Calculated properties

[r²SCAN+rVV10] caesium tetrachloromercurate (Cs2HgCl4) (Pnma), (102) slab: surface energy σ = 0.22 J m-2